Computed values

Calculations on CoNiSe2 [No. 166] with r2SCAN meta-GGA yield a heat of formation of -0.04 eV atom⁻¹.
With GGA-PBEsol, we obtain for Pb3S2Te3Zn2 [No. 8] a heat of formation of -0.34 eV atom⁻¹.
With HSE06 hybrid DFT, we obtain for Ba5Bi2OTe [No. 123] a heat of formation of -1.67 eV atom⁻¹.
With r²SCAN+SOC, we obtain for Al2AuYZn [No. 107] a heat of formation of -0.67 eV atom⁻¹.